First-principles data

Compound  Space group  Theory  Result
monoclinic HgMg2Se3  Cc, no. 9  r2SCAN with spin–orbit coupling  undoped Seebeck coefficient (best conducting, 900 K) -633 μV/K; undoped Seebeck coefficient (second, 900 K) -710 μV/K; undoped Seebeck coefficient (third, 900 K) -819 μV/K
monoclinic TaScBa2S6  P21/c, no. 14  HSE06 with spin–orbit coupling  undoped Seebeck coefficient with scattering by density of states (900 K) -750 μV/K
rhombohedral IrLi6KO6  R-3m, no. 166  DFT (r2SCAN)  magnetic moment 0.00 μB per atom
tetragonal Sn2CaS3  I4/mmm, no. 139  HSE06 with spin–orbit coupling  undoped Seebeck coefficient (300 K) 231 μV/K; undoped Seebeck coefficient (600 K) 109 μV/K; undoped Seebeck coefficient (900 K) 73 μV/K